Computed values

compound & space group & case & theory & remark & result \\
\hline
Ca2Ir3NiGe4 & C222 & Sn substituting for Ge (site 1 of 3), 1 in 12 & LDA & doubtful: it includes the strain energy of another functional's geometry & substitution energy 0.65 eV \\
Fe7Ga3 & P-1 & Zn substituting for Ga (next to 12 Fe), 1 in 9 & BEEF-vdW & - & density of states within about 0.4 eV of the Fermi energy 0.667 states/eV per atom; spin polarisation of the electronic states near the Fermi level -39.13 %; net spin magnetic moment per cell 46.64 μ_B; largest local magnetic moment (spin contribution) 2.348 μ_B \\
BaBr₂O₆ & C2/c & neutral vacant O site (site 2 of 3), periodic cell with 36 atoms & HSE & - & theoretical largest Eg near the Fermi energy 4.303 eV; theoretical HOMO-LUMO gap 4.303 eV \\
MnNi₅Sb & P4/mmm & neutral Sb on the Ni site (12-fold site), periodic cell with 28 atoms & r²SCAN & - & density of states within about 0.4 eV of the Fermi energy 0.548 states/eV per atom; spin polarisation of the electronic states near the Fermi level -13.01 %; net spin magnetic moment per cell 21.33 μ_B; largest local magnetic moment (spin contribution) 3.637 μ_B \\
Au₅MgSr(100) & I4̄m2 & d_slab = 10.7 Å & HSE12 & - & theoretical band gap 0.00 eV \\
S₂Sb₆Te₇ & C2/m & substitutional P impurity at the Te site (site 2 of 4), 1 of 21 replaced & PET-OMat-S (machine-learned potential) & - & substitution energy 0.92 eV \\
Cd8TeSe4S3 & Cm & - & Stillinger-Weber (force field) & - & B0 55 GPa \\
Hf2Co3Ge & - & (10-10) film, about 9 Å thick (on the ordered crystal's own axes), with Cu for the outermost Co & HSE & - & work function Φ 4.21 eV \\
NiAl2O4 & I41/amd & Pd substituting for Al, 1 in 8 & PBEsol+U & - & density of states within about 0.4 eV of the Fermi energy 0.104 states/eV per atom; spin polarisation of the electronic states near the Fermi level -67.89 %; net spin magnetic moment per cell 6.99 μ_B; largest local magnetic moment (spin contribution) 1.815 μ_B \\
AsCuGa₂Se₂(010) & Cmc2₁ & d_slab = 6.8 Å & SOGGA & doubtful: it includes the strain energy of another functional's geometry & surface energy per unit area 0.30 J m-2 \\
CuO₃Ti & P1̄ & substitutional P impurity at the O site (site 3 of 3), 1 of 18 replaced & HSEsol & - & theoretical HOMO-LUMO gap 1.194 eV; net spin magnetic moment per cell 1 μ_B; largest local magnetic moment (spin contribution) 0.726 μ_B \\
NiPt₄ & C2/m & - & GGA-PBEsol & - & spin polarisation of the electronic states near the Fermi level -18.72 %; largest local magnetic moment (spin contribution) 0.764 μ_B \\
BaLaAu4 & P6/mmm & - & MACE-MPA-0 (machine-learned potential) & - & frequency of the lowest Γ-point optical mode (negative values denote imaginary frequencies) 37.28 1/cm \\
InLa₈Mg₂ & C2/m & - & r²SCAN & - & theoretical band gap 0.00 eV \\
CoSTe & P3m1 & - & HSE & - & density of states within about 0.2 eV of the Fermi energy 0.321 states/eV per atom; average band velocity magnitude at EF 7.440 10⁵ m/s \\
CaO₈P₂Sr₂ & R3̄m & - & GGA-PBEsol & - & theoretical largest Eg near the Fermi energy 5.530 eV; theoretical HOMO-LUMO gap 5.530 eV \\